Simulation summary

With DFT-r2SCAN, we obtain for NiFeGe [#216] a calculated band gap E$_{g}$ of 0.00 eV. With DFT-r2SCAN, we obtain for SnV$_{2}$Ti [#225] a calculated band gap E$_{g}$ of 1.03 eV. Calculations on ZnKP [#194] with DD-RSH-CAM with spin-orbit coupling yield a calculated band gap E$_{g}$ of 1.94 eV. Calculations on Cs2PdBiAs [P21/m] with DFT-HSE06 yield a calculated band gap E$_{g}$ of 1.26 eV. Calculations on Pb$_{2}$LiNaF$_{6}$ [#225] with DD-r2SCANH with spin-orbit coupling yield a calculated band gap E$_{g}$ of 6.13 eV. Calculations on MnCo$_{2}$Se$_{4}$ [#227] with r2SCAN+rVV10 yield a calculated band gap E$_{g}$ of 0.74 eV. Calculations on InRhLa [#189] with DFT-PBE yield a calculated band gap E$_{g}$ of 0.00 eV. Calculations on cubic GaP with DFT-HSE06 yield a calculated band gap E$_{g}$ of 2.26 eV. As measured, it has a band gap of 2.25 eV (zincblende, 300 K). With DFT-HSE06, we obtain for Lu$_{3}$Rb$_{3}$Te$_{2}$S$_{4}$ [#164] a calculated band gap E$_{g}$ of 1.22 eV. Calculations on CaMgSn [F-43m] with r2SCANh yield a calculated band gap E$_{g}$ of 1.19 eV. With DFT-HSE06, we obtain for PaO$_{2}$I [#63] a calculated band gap E$_{g}$ of 2.72 eV. With DFT-PBE, we obtain for CuCs$_{3}$O$_{3}$ [#189] a calculated band gap E$_{g}$ of 0.80 eV.